{"compound": "In3As2Sb", "space_group": "Immm", "system": "under biaxial strain of +2% in the (001) plane", "method": "LDA", "near-Fermi-level density of states (DOS, window half-width ≈ 0.2 eV) [states/eV per atom]": 0.557, "E_strained − E_unstrained [meV atom⁻¹]": 5.073, "average in-plane stress (tensile positive) [GPa]": 1.718}
{"compound": "RuAuP", "space_group": "F-43m", "method": "HSE06", "near-Fermi-level density of states (DOS, window half-width ≈ 0.2 eV) [states/eV per atom]": 0.387, "mean Fermi velocity ⟨vF⟩ [10⁵ m/s]": 5.877}
{"compound": "La2YO2", "space_group": "I4/mmm", "method": "r²SCAN", "near-Fermi-level density of states (DOS, window half-width ≈ 0.2 eV) [states/eV per atom]": 1.019}
{"compound": "Pd3Pt2Ni3", "space_group": "R3m", "system": "at 4 GPa", "method": "PBEsol", "near-Fermi-level density of states (DOS, window half-width ≈ 0.2 eV) [states/eV per atom]": 1.547, "DOS spin polarization near EF [%]": -54.15, "maximum spin magnetic moment on a single atom [μB]": 0.830}
{"compound": "L12 HfPt3", "space_group": "Pm-3m", "method": "HSE06", "near-Fermi-level density of states (DOS, window half-width ≈ 0.2 eV) [states/eV per atom]": 0.052, "Hill-averaged shear modulus GH [GPa]": 125.2, "VRH-averaged elastic modulus E [GPa]": 322.1, "C11 [GPa]": 383.7, "C12 [GPa]": 185.2, "C44 [GPa]": 146.2}
{"compound": "rutile-type palladium difluoride", "space_group": "P42/mnm", "method": "WC", "near-Fermi-level density of states (DOS, window half-width ≈ 0.2 eV) [states/eV per atom]": 0.783}
{"compound": "InB3P4", "space_group": "P-4m2", "method": "PBEsol+D3", "near-Fermi-level density of states (DOS, window half-width ≈ 0.2 eV) [states/eV per atom]": 0.076}
{"compound": "Hf5Zn2Al", "space_group": "I4/mmm", "system": "same cell size and shape as Ti5Zn2Al", "method": "optB88-vdW", "near-Fermi-level density of states (DOS, window half-width ≈ 0.2 eV) [states/eV per atom]": 0.701}